First-principles data

BaIr2B2 in Fddd
functional: r2SCAN
intensity reflection coefficient at 450 nm: 46 %
intensity reflection coefficient at 550 nm: 43 %
intensity reflection coefficient at 633 nm: 39 %
intensity reflection coefficient at 650 nm: 38 %

Co2Si3 in P-3m1
functional: r2SCAN
intensity reflection coefficient at 450 nm: 43 %
intensity reflection coefficient at 550 nm: 45 %
intensity reflection coefficient at 633 nm: 44 %
intensity reflection coefficient at 650 nm: 45 %

Ti5Ru6Ga in Immm
functional: r2SCAN
intensity reflection coefficient at 450 nm: 60 %
intensity reflection coefficient at 550 nm: 59 %
intensity reflection coefficient at 633 nm: 57 %
intensity reflection coefficient at 650 nm: 57 %

La2Ag in I4/mmm
functional: r2SCAN
intensity reflection coefficient at 450 nm: 56 %
intensity reflection coefficient at 550 nm: 60 %
intensity reflection coefficient at 633 nm: 64 %
intensity reflection coefficient at 650 nm: 63 %

Ca2RuAl3 in R-3m
functional: r2SCAN
intensity reflection coefficient at 450 nm: 56 %
intensity reflection coefficient at 550 nm: 56 %
intensity reflection coefficient at 633 nm: 55 %
intensity reflection coefficient at 650 nm: 54 %

CaRhSn in Pnma
functional: r2SCAN
intensity reflection coefficient at 450 nm: 45 %
intensity reflection coefficient at 550 nm: 50 %
intensity reflection coefficient at 633 nm: 60 %
intensity reflection coefficient at 650 nm: 61 %

La3Y4S8 in C2/m
functional: r2SCAN
intensity reflection coefficient at 450 nm: 8 %
intensity reflection coefficient at 550 nm: 12 %
intensity reflection coefficient at 633 nm: 31 %
intensity reflection coefficient at 650 nm: 37 %

CuNb4C2S4 in P3m1
functional: r2SCAN+rVV10
intensity reflection coefficient at 450 nm: 42 %
intensity reflection coefficient at 550 nm: 37 %
intensity reflection coefficient at 633 nm: 39 %
intensity reflection coefficient at 650 nm: 37 %